First-principles data

Ag3LiO2 (No. 224) (at the lattice parameters of Na3LiO2) was studied in r2SCAN+rVV10, where its density of states within about 0.4 eV of the Fermi level equals 0.471 states/eV per atom.